First-principles data

| Crystal | System | Method | Remark | Result |
|---|---|---|---|---|
| gaseous Ir(PF3)3⁻ | singlet, anion of: tris(trifluorophosphine)iridium | ωB97X-D3(BJ) | - | centre-to-ligand Ir–P distance 2.146 Å; angle P-Ir-P 116 degrees |
| gaseous Ir(PF3)2 | name: bis(trifluorophosphine)iridium | ωB97X-D3(BJ) | - | centre-to-ligand Ir–P distance 2.117 Å; angle P-Ir-P 100 degrees |
| gaseous Ir(PH3)⁻ | triplet, anion of: (phosphine)iridium | ωB97X-D3(BJ) | a ground state's spin is unsure | Ir–P interatomic distance 2.121 Å |